Computed values

[r2SCAN+rVV10] BaCoSn (space group P4/nmm): mean Bader charge (Ba) = 1.10 e, mean Bader charge (Co) = -0.22 e, mean Bader charge (Sn) = -0.88 e